Computed values

1. pseudomorphic Au overlayer on Ir(111): RPBE (remark: the same calculation in r2SCAN+rVV10 missed its lab check on wetting) energy per atom to add monolayer 1 from the unstrained bulk metal (negative if it wets) -0.23 eV, energy per atom to add monolayer 2 from the unstrained bulk metal 0.04 eV, energy per atom to add monolayer 3 from the unstrained bulk metal 0.11 eV, change in surface energy from the first monolayer, against the bulk metal -0.58 J/m², binding energy per atom of the first monolayer against free atoms (positive if bound) 2.69 eV, energy per atom to bury the first monolayer under the substrate's top layer 1.07 eV
2. pseudomorphic Ti overlayer on Mg(0001): rev-vdW-DF2 (remark: the same calculation in r2SCAN+rVV10 missed its lab check on wetting) energy per atom to add monolayer 1 from the unstrained bulk metal (negative if it wets) 1.24 eV, energy per atom to add monolayer 2 from the unstrained bulk metal -0.18 eV, change in surface energy from the first monolayer, against the bulk metal 2.26 J/m², binding energy per atom of the first monolayer against free atoms (positive if bound) 4.14 eV, energy per atom to bury the first monolayer under the substrate's top layer -0.56 eV
3. pseudomorphic Zn overlayer on Ag(110): DFT-PBEsol (remark: the same calculation in r2SCAN+rVV10 missed its lab check on wetting) energy per atom to add monolayer 1 from the unstrained bulk metal (negative if it wets) -0.20 eV, change in surface energy from the first monolayer, against the bulk metal -0.27 J/m², binding energy per atom of the first monolayer against free atoms (positive if bound) 1.78 eV, energy per atom to bury the first monolayer under the substrate's top layer 0.11 eV
4. pseudomorphic Au overlayer on Mo(110): DFT-PBEsol (remark: the same calculation in r2SCAN+rVV10 missed its lab check on wetting) energy per atom to add monolayer 1 from the unstrained bulk metal (negative if it wets) -0.63 eV, energy per atom to add monolayer 2 from the unstrained bulk metal -0.02 eV, energy per atom to add monolayer 3 from the unstrained bulk metal 0.07 eV, change in surface energy from the first monolayer, against the bulk metal -1.46 J/m², binding energy per atom of the first monolayer against free atoms (positive if bound) 4.36 eV, energy per atom to bury the first monolayer under the substrate's top layer 1.37 eV
5. pseudomorphic Rh overlayer on Pt(111): rev-vdW-DF2 (remark: the same calculation in r2SCAN+rVV10 missed its lab check on wetting) energy per atom to add monolayer 1 from the unstrained bulk metal (negative if it wets) 0.36 eV, energy per atom to add monolayer 2 from the unstrained bulk metal -0.05 eV, energy per atom to add monolayer 3 from the unstrained bulk metal 0.03 eV, change in surface energy from the first monolayer, against the bulk metal 0.86 J/m², binding energy per atom of the first monolayer against free atoms (positive if bound) 5.75 eV, energy per atom to bury the first monolayer under the substrate's top layer -0.39 eV
6. pseudomorphic Au overlayer on Zr(0001): DFT-PBEsol (remark: the same calculation in r2SCAN+rVV10 missed its lab check on wetting) energy per atom to add monolayer 1 from the unstrained bulk metal (negative if it wets) -0.83 eV, energy per atom to add monolayer 2 from the unstrained bulk metal 0.18 eV, energy per atom to add monolayer 3 from the unstrained bulk metal 0.24 eV, change in surface energy from the first monolayer, against the bulk metal -1.51 J/m², binding energy per atom of the first monolayer against free atoms (positive if bound) 4.56 eV, energy per atom to bury the first monolayer under the substrate's top layer 0.39 eV
7. pseudomorphic Au overlayer on Hf(0001): RPBE (remark: the same calculation in r2SCAN+rVV10 missed its lab check on wetting; the slab's magnetism may be an artefact) energy per atom to add monolayer 1 from the unstrained bulk metal (negative if it wets) -1.10 eV, energy per atom to add monolayer 2 from the unstrained bulk metal 0.05 eV, energy per atom to add monolayer 3 from the unstrained bulk metal 0.19 eV, change in surface energy from the first monolayer, against the bulk metal -1.94 J/m², binding energy per atom of the first monolayer against free atoms (positive if bound) 3.55 eV, energy per atom to bury the first monolayer under the substrate's top layer 0.74 eV
8. pseudomorphic Ag overlayer on Pd(100): RPBE (remark: the same calculation in r2SCAN+rVV10 missed its lab check on wetting; the program warned about an electronic state; the slab's magnetism may be an artefact) energy per atom to add monolayer 1 from the unstrained bulk metal (negative if it wets) -0.37 eV, energy per atom to add monolayer 2 from the unstrained bulk metal 0.02 eV, change in surface energy from the first monolayer, against the bulk metal -0.75 J/m², binding energy per atom of the first monolayer against free atoms (positive if bound) 2.39 eV, energy per atom to bury the first monolayer under the substrate's top layer 0.30 eV
9. pseudomorphic Ru on Cu(110): rev-vdW-DF2 (remark: the same calculation in r2SCAN+rVV10 missed its lab check on wetting) energy per atom to add monolayer 1 from the unstrained bulk metal (negative if it wets) 1.48 eV, energy per atom to add monolayer 2 from the unstrained bulk metal -0.14 eV, energy per atom to add monolayer 3 from the unstrained bulk metal 0.51 eV, change in surface energy from the first monolayer, against the bulk metal 2.58 J/m², binding energy per atom of the first monolayer against free atoms (positive if bound) 5.68 eV, energy per atom to bury the first monolayer under the substrate's top layer -0.61 eV
10. pseudomorphic Rh overlayer on Os(0001): rev-vdW-DF2 (remark: the same calculation in r2SCAN+rVV10 missed its lab check on wetting) energy per atom to add monolayer 1 from the unstrained bulk metal (negative if it wets) -0.39 eV, energy per atom to add monolayer 2 from the unstrained bulk metal 0.05 eV, energy per atom to add monolayer 3 from the unstrained bulk metal 0.06 eV, change in surface energy from the first monolayer, against the bulk metal -0.95 J/m², binding energy per atom of the first monolayer against free atoms (positive if bound) 6.50 eV, energy per atom to bury the first monolayer under the substrate's top layer 0.58 eV
11. pseudomorphic Nb overlayer on Pt(100): rev-vdW-DF2 (remark: the same calculation in r2SCAN+rVV10 missed its lab check on wetting) energy per atom to add monolayer 1 from the unstrained bulk metal (negative if it wets) -0.37 eV, energy per atom to add monolayer 2 from the unstrained bulk metal -0.30 eV, energy per atom to add monolayer 3 from the unstrained bulk metal 0.30 eV, change in surface energy from the first monolayer, against the bulk metal -0.75 J/m², energy per atom to bury the first monolayer under the substrate's top layer -1.66 eV
12. pseudomorphic Hf overlayer on Nb(100): rev-vdW-DF2 (remark: the same calculation in r2SCAN+rVV10 missed its lab check on wetting) energy per atom to add monolayer 1 from the unstrained bulk metal (negative if it wets) -0.57 eV, energy per atom to add monolayer 2 from the unstrained bulk metal 0.22 eV, energy per atom to add monolayer 3 from the unstrained bulk metal 0.08 eV, change in surface energy from the first monolayer, against the bulk metal -0.85 J/m², binding energy per atom of the first monolayer against free atoms (positive if bound) 7.05 eV, energy per atom to bury the first monolayer under the substrate's top layer 0.88 eV
13. pseudomorphic Ag on Nb(100): RPBE (remark: the same calculation in r2SCAN+rVV10 missed its lab check on wetting) energy per atom to add monolayer 1 from the unstrained bulk metal (negative if it wets) -0.51 eV, energy per atom to add monolayer 2 from the unstrained bulk metal -0.11 eV, energy per atom to add monolayer 3 from the unstrained bulk metal 0.05 eV, change in surface energy from the first monolayer, against the bulk metal -0.74 J/m², binding energy per atom of the first monolayer against free atoms (positive if bound) 2.53 eV, energy per atom to bury the first monolayer under the substrate's top layer 2.02 eV
14. pseudomorphic W overlayer on Ag(100): r2SCAN+rVV10 (remark: this method missed its lab check on wetting) energy per atom to add monolayer 1 from the unstrained bulk metal (negative if it wets) 2.85 eV, energy per atom to add monolayer 2 from the unstrained bulk metal 0.13 eV, energy per atom to add monolayer 3 from the unstrained bulk metal 0.71 eV, change in surface energy from the first monolayer, against the bulk metal 5.49 J/m², binding energy per atom of the first monolayer against free atoms (positive if bound) 5.50 eV, energy per atom to bury the first monolayer under the substrate's top layer -0.85 eV
15. pseudomorphic Mo overlayer on Pd(110): rev-vdW-DF2 (remark: the same calculation in r2SCAN+rVV10 missed its lab check on wetting) energy per atom to add monolayer 1 from the unstrained bulk metal (negative if it wets) 0.80 eV, energy per atom to add monolayer 2 from the unstrained bulk metal 0.03 eV, energy per atom to add monolayer 3 from the unstrained bulk metal 0.35 eV, change in surface energy from the first monolayer, against the bulk metal 1.19 J/m², binding energy per atom of the first monolayer against free atoms (positive if bound) 5.96 eV, energy per atom to bury the first monolayer under the substrate's top layer -0.98 eV
16. pseudomorphic Ir overlayer on Hf(0001): rev-vdW-DF2 (remark: the same calculation in r2SCAN+rVV10 missed its lab check on wetting) energy per atom to add monolayer 1 from the unstrained bulk metal (negative if it wets) -0.41 eV, energy per atom to add monolayer 2 from the unstrained bulk metal 1.70 eV, energy per atom to add monolayer 3 from the unstrained bulk metal 0.67 eV, change in surface energy from the first monolayer, against the bulk metal -0.76 J/m², binding energy per atom of the first monolayer against free atoms (positive if bound) 8.12 eV, energy per atom to bury the first monolayer under the substrate's top layer -0.40 eV
17. pseudomorphic Os/MgO(100) with a clean substrate surface: r2SCAN+rVV10 (remark: this method missed its lab check on wetting) energy per atom to add monolayer 1 from the unstrained bulk metal (negative if it wets) 4.35 eV, energy per atom to add monolayer 2 from the unstrained bulk metal -0.92 eV, energy per atom to add monolayer 3 from the unstrained bulk metal 1.18 eV, change in surface energy from the first monolayer, against the bulk metal 7.93 J/m², binding energy per atom of the first monolayer against free atoms (positive if bound) 4.21 eV
18. pseudomorphic Ta overlayer on Pd(110): DFT-PBEsol (remark: the same calculation in r2SCAN+rVV10 missed its lab check on wetting) energy per atom to add monolayer 1 from the unstrained bulk metal (negative if it wets) -0.04 eV, energy per atom to add monolayer 2 from the unstrained bulk metal 0.12 eV, energy per atom to add monolayer 3 from the unstrained bulk metal 0.09 eV, change in surface energy from the first monolayer, against the bulk metal -0.06 J/m², binding energy per atom of the first monolayer against free atoms (positive if bound) 8.97 eV, energy per atom to bury the first monolayer under the substrate's top layer -1.31 eV
19. pseudomorphic V overlayer on Rh(111): DFT-PBEsol (remark: the same calculation in r2SCAN+rVV10 missed its lab check on wetting) energy per atom to add monolayer 1 from the unstrained bulk metal (negative if it wets) -0.05 eV, energy per atom to add monolayer 2 from the unstrained bulk metal -0.15 eV, energy per atom to add monolayer 3 from the unstrained bulk metal 0.14 eV, change in surface energy from the first monolayer, against the bulk metal -0.12 J/m², energy per atom to bury the first monolayer under the substrate's top layer -1.11 eV
20. pseudomorphic Cu overlayer on Re(0001): r2SCAN+rVV10 (remark: this method missed its lab check on wetting) energy per atom to add monolayer 1 from the unstrained bulk metal (negative if it wets) -0.08 eV, energy per atom to add monolayer 2 from the unstrained bulk metal 0.00 eV, energy per atom to add monolayer 3 from the unstrained bulk metal 0.13 eV, change in surface energy from the first monolayer, against the bulk metal -0.20 J/m², binding energy per atom of the first monolayer against free atoms (positive if bound) 4.22 eV, energy per atom to bury the first monolayer under the substrate's top layer 1.09 eV
21. pseudomorphic Fe on Nb(110): DFT-PBEsol (remark: the same calculation in r2SCAN+rVV10 missed its lab check on wetting) energy per atom to add monolayer 1 from the unstrained bulk metal (negative if it wets) 0.38 eV, energy per atom to add monolayer 2 from the unstrained bulk metal 0.24 eV, energy per atom to add monolayer 3 from the unstrained bulk metal 0.46 eV, change in surface energy from the first monolayer, against the bulk metal 0.79 J/m², binding energy per atom of the first monolayer against free atoms (positive if bound) 5.28 eV, energy per atom to bury the first monolayer under the substrate's top layer -0.07 eV
22. pseudomorphic V overlayer on Ti(0001): DFT-PBEsol (remark: the same calculation in r2SCAN+rVV10 missed its lab check on wetting; the slab's magnetism may be an artefact; a layer relaxed to another structure in this method) energy per atom to add monolayer 1 from the unstrained bulk metal (negative if it wets) 0.60 eV, energy per atom to add monolayer 2 from the unstrained bulk metal -0.10 eV, energy per atom to add monolayer 3 from the unstrained bulk metal 0.32 eV, change in surface energy from the first monolayer, against the bulk metal 1.32 J/m², energy per atom to bury the first monolayer under the substrate's top layer -0.31 eV
23. pseudomorphic Co overlayer on Os(0001): r2SCAN+rVV10 (remark: this method missed its lab check on wetting; the reference is hcp Co, though this method puts fcc lower) energy per atom to add monolayer 1 from the unstrained bulk metal (negative if it wets) -0.07 eV, energy per atom to add monolayer 2 from the unstrained bulk metal 0.14 eV, energy per atom to add monolayer 3 from the unstrained bulk metal 0.20 eV, change in surface energy from the first monolayer, against the bulk metal -0.16 J/m²
24. pseudomorphic Cu overlayer on Pt(110): r2SCAN+rVV10 (remark: this method missed its lab check on wetting; the slab's magnetism may be an artefact) energy per atom to add monolayer 1 from the unstrained bulk metal (negative if it wets) -0.55 eV, energy per atom to add monolayer 2 from the unstrained bulk metal 0.26 eV, change in surface energy from the first monolayer, against the bulk metal -0.81 J/m², binding energy per atom of the first monolayer against free atoms (positive if bound) 4.68 eV, energy per atom to bury the first monolayer under the substrate's top layer 0.29 eV